Simulation summary

With r²SCAN+rVV10, we obtain for Fm-3m Rb2Se(110) on P-43m Cu3TaS4(110) a work of interfacial separation of 1.16 J/m^2, a shortest nearest-neighbor distance across the interface of 2.30 Å and an interface dipole barrier of -1.15 eV.
Calculations on Pd7Se2(001) [P21/c] deposited on Be(0001) [P63/mmc] with r²SCAN+rVV10 yield a work of interfacial separation of 3.06 J/m^2, a shortest nearest-neighbor distance across the interface of 2.09 Å and a ΔΦ (Pd7Se2 relative to Be) of -0.443 eV.